Computed values

Formula; Space group; System; Functional; Remark; Result
Zr2Co3Ni intermetallic; R-3m, No. 166; ε_biax = -0.75% in the (10-10) plane; mBEEF; -; density of states within about 0.2 eV of the Fermi energy 1.207 states/eV per atom
BaBiAlS4 (barium bismuth aluminum sulfide); C2/m, No. 12; -; DFT-LDA; doubtful; reciprocal of the direction-averaged inverse hole effective mass 1.433 m0